Calculated properties

r²SCAN predicts that a Zn atom (neighbours O at 1.92, 1.98 and 2.00 Å; H at 1.70 Å; nearest metal Zn at 2.82 Å; 1.7 Å from the defect) at interstitial H (charge -1; as H on metal; nearest metals Zn at 1.7 Å, In at 1.8 Å, Ga at 2.5 Å, Zn at 3.3 Å and Zn at 3.3 Å) in amorphous phase of InGaZnO4 (270 K/ps quench) (remark: not checked against measurements; a learned potential made the glass; usually not the lowest form at this charge; without the cell's charged background, about 0.2 eV higher per unit of positive charge; with the core hole its sign may differ) has an initial-state contribution to the Zn 1s binding energy shift from the average over Zn atoms in the defect-free film of 0.62 eV and a Zn 1s BE shift (initial state only, same atom, defective minus pristine) of 0.61 eV.
r²SCAN gives a Zn atom (bonded to 4 O; 3.15 Å from the defect) at an O vacancy holding two H (charge 0; as two H on metals; the missing O was bonded to 2 In and 2 Zn; nearest metals Zn at 1.9 Å, Zn at 2.3 Å, In at 2.4 Å, In at 2.6 Å and Zn at 2.7 Å) in In-Zn-O in the amorphous phase (In:Zn at. ratio 1:3) (remark: not checked against measurements; a learned potential made the glass; includes a lasting rearrangement of the glass; with the core hole its sign may differ) an initial-state contribution to the Zn 1s binding energy shift from the average over Zn atoms in the defect-free film of 0.11 eV and a Zn 1s BE shift (initial state only, same atom, defective minus pristine) of -0.03 eV.